Calculated properties

NiV7 (No. 229), v_V^× (next to 2 Ni and 6 V), 32-atom cell by r2SCAN -> average DOS within approximately ±0.4 eV of the Fermi level 1.325 states/eV per atom
AlY3Mg2 (No. 164), Au_Mg, 1 in 12 by optPBE-vdW (remark: doubtful: it includes the strain energy of another functional's geometry) -> substitution energy -1.47 eV